[PET-OMAD-S (machine-learned potential)] orthorhombic Al3BPAsSb2 (#38): atomic volume = 22.4 Å3/atom
[MACE-MPA-0 (machine-learned potential)] orthorhombic SnFe2Zr2 (#65): atomic volume = 18.2 Å3/atom
[PET-OMat-S (machine-learned potential)] Zr2GaP (Cmcm): atomic volume = 19.1 Å3/atom
[DFT (PBEsol)] monoclinic La2NSeF (#12): computed E_gap = 1.99 eV
[PBE0] tetragonal Al2GaP3 (#119): computed min. direct gap = 3.275 eV
[SevenNet-l3i5 (machine-learned potential)] rhombohedral ordered Ge0.1Sn0.9 (#160), biaxial ε∥ = +1.5%, (0001) plane: atomic volume = 35.4 Å3/atom
[MACE-MPA-0 (machine-learned potential)] tetragonal RuNiCaSi2 (#119): K0 = 108 GPa
[DFT (PBEsol)] tetragonal ZrScGe2As2 (#99) (remark: without LO-TO splitting): highest optical phonon frequency at Γ = 254 cm-1
[SevenNet-0 (machine-learned potential)] tetragonal cobalt disilicide (#140) (remark: without LO-TO splitting): highest optical phonon frequency at Γ = 304 cm-1
[SCAN] L12 YAl3 (Pm-3m): atomic volume = 19.0 Å3/atom
[DFT (PBEsol)] rhombohedral AuCsCl6 (#148): elastic stiffness constant C11 = 13.02 GPa, elastic stiffness constant C12 = 5.47 GPa, elastic stiffness constant C13 = 4.33 GPa, elastic stiffness constant C33 = 26.12 GPa, elastic stiffness constant C44 = 0.99 GPa
[DFT (PBEsol)] orthorhombic GaRhLa (#38): atomic volume = 21.8 Å3/atom